We ran rev-vdW-DF2 on the band of the symmetric C-H stretch of CH3 bonded to Si (3 modes per cell) at the reacting site before the step O-H* + HfCl4 → O-HfCl3* + HCl on silylated α-cristobalite SiO2(101) (OSiMe3 coverage 2.4 nm⁻², OH coverage 2.4 nm⁻²) (1.6 nm² cell) (remark: one of several forms of this termination) and found that its mean length of the stretching bonds is 1.103 Å.